Calculated properties

According to r²SCAN, a complex of a carbon substitutional on oxygen and the hydrogen interstitial in α-aluminum(III) oxide (charge -1, C1 symmetry, local vibrational mode: the 4th highest of 4, an asymmetric Al-C-Al stretch) (remark: its lab check passed, but had no case like this; may lie within the host's longitudinal optical band) has a ν_harm of 906 cm⁻¹, a harmonic wavenumber with deuterium substituted for the hydrogen atom of the defect of 900 cm⁻¹ and a harmonic wavenumber ν̃ with the defect's carbon-12 atom replaced by carbon-13 of 889 cm⁻¹.

According to PBEsol at r2SCAN's lattice, a complex of substitutional bismuth and substitutional carbon in elemental silicon (Si) (charge +1, C3v symmetry, local vibrational mode: the only one, 2-fold degenerate) has a vibrational wavenumber in the harmonic approximation using a cell with 64 sites and a single k point of 642 cm⁻¹.

At the PBEsol level, the band of the O-H stretch of hydrogen-bonded OH bonded to Si (the higher in wavenumber of 2 such; one mode per cell) at the reacting site before the step O-H* + SiMe3(NMe2) → O-SiMe2(NMe2)* + CH4 on a-SiO₂ surface at a coverage of 4.1 OH/nm² (1.5 nm² cell) (remark: such values missed their lab check in r2SCAN+rVV10; one small patch, and a learned potential made the glass) shows a ν̃_harm of 3364 cm⁻¹.

At the r2SCAN+rVV10 level, the band of the antisymmetric N-H stretch of NH2 bonded to Hf and Si (mixed with the N-H stretch of weakly hydrogen-bonded NH bonded to two Si; one mode per cell) at the reacting site after the step N-H* + Hf(NMe2)4 → N-Hf(NMe2)3* + HNMe2 on β-phase Si₃N₄ (0001) surface with areal densities of 6.0 NH₂/nm² and 6.0 NH/nm² (1.5 nm² cell) (remark: such values missed their lab check in r2SCAN+rVV10; the product may have lower forms) shows a ν̃_harm of 3528 cm⁻¹ and a harmonic frequency of the deuterated isotopologue (D replacing H) of 2594 cm⁻¹.

At the r2SCAN+rVV10 level, a loss peak (mostly the O-H stretch of OH bonded to Hf) in the infrared difference spectrum (after less before, reacting groups only, field normal to the surface, 20 cm-1 line width) of the step Mo(CO)6 → Mo(CO)5* + CO on hydroxylated m-HfO₂(1̄11) with 2.3 terminal and 2.3 bridging OH groups per nm² (1.3 nm² cell) (remark: such values missed their lab check in r2SCAN+rVV10; the product may have lower forms) shows a ν̃_harm of 3812 cm⁻¹.

At the HSE06 at r2SCAN's lattice level, the nitrogen interstitial in zinc monoxide (ZnO) (charge 0, Cs symmetry, local vibrational mode: the 2nd highest of 3, an asymmetric Zn-N-Zn stretch) (remark: its lab check passed, but had no case like this) shows a ν_harm of 691 cm⁻¹.

According to PBEsol, the band of the Ga-O stretch of OH bonded to Ga (the highest in wavenumber of 3 such; 4 modes per cell) on hydroxylated β-Ga₂O₃(010) slab carrying 5.8 bridging and 5.8 terminal OH groups per square nanometer (1.4 nm² cell) (remark: such values missed their lab check in r2SCAN+rVV10) has a harmonic vibrational frequency (intensity-weighted average) of 631 cm⁻¹.

At the r²SCAN level, a complex of a scandium substitutional on silicon and the hydrogen interstitial in 4H-carborundum (4H polytype, charge 0, Cs symmetry, local vibrational mode: the highest of 4, mainly a stretch of C-H) shows a ν_harm of 3133 cm⁻¹, a harmonic wavenumber with deuterium substituted for the hydrogen atom of the defect of 2296 cm⁻¹ and a harmonic frequency with ¹³C replacing one ¹²C atom 1.08 Å from the defect's H of 3124 cm⁻¹.